DFT results

Ni4Si3Ge in Pm was studied in r2SCAN, where its near-Fermi-level density of states (DOS, window half-width ≈ 0.2 eV) equals 0.277 states/eV per atom.
Within MACE-MPA-0 (machine-learned potential), face-centered cubic cobalt metal (+0.75% uniaxial strain along [111]) is found to have an energy relative to the unstrained structure of 0.665 meV per atom and a uniaxial tensile stress (negative in compression) of 2.590 GPa.
Within revPBE, L12 Fe3Ga is found to have a computed band-gap energy of 0.00 eV.
Hf1 O8 Si2 Sn1 in I-4m2 was studied in PBEsol, where its lattice parameter a equals 6.552 Å, its c-axis length equals 6.012 Å, its ρ_calc equals 6.194 g/cm^3 and its average nearest-neighbor distance ⟨dNN⟩ equals 1.713 Å.
Ca1 O3 in Pmm2 was studied in PBEsol, where its computed band-gap energy equals 0.00 eV.
Within PET-MAD-S 1.6 (machine-learned potential), TiSi2 in Fm-3m is found to have a lowest Γ-point phonon frequency excluding acoustic modes (imaginary reported as negative) of 213.3 cm-1.
Hg1 Mg4 O5 in R-3m was studied in r2SCAN (remark: doubtful), where its hole effective mass (harmonic mean over directions) equals 1.466 m_e.
Ge3 Si2 in R3m (-2.4% biaxial strain in the (0001) plane, other dimensions held) was studied in PBE (remark: doubtful: the gap is so narrow that the bands may be inverted), where its conduction-band effective mass equals 0.28 m_e.
delta1-molybdenum mononitride (+2% uniaxial strain along [1-100]) was studied in PBE, where its near-Fermi-level density of states (DOS, window half-width ≈ 0.2 eV) equals 0.569 states/eV per atom, its average electron speed at the Fermi level equals 5.998 10⁵ m/s, its energy relative to the unstrained structure equals 6.260 meV per atom and its uniaxial tensile stress (negative in compression) equals 9.868 GPa.
Within LAK, Al2NAs in P-4m2 is found to have a cell volume per atom of 15.9 Å3/atom.
Measurements on BN (F-43m) find a band gap of 6.4 eV (zincblende, 300 K). boron nitride in F-43m was studied in AM05, where its computed band-gap energy equals 4.40 eV.
Within PET-OMat-S (machine-learned potential), Si11 Sn1 in R3 is found to have a c44 of 46.66 GPa.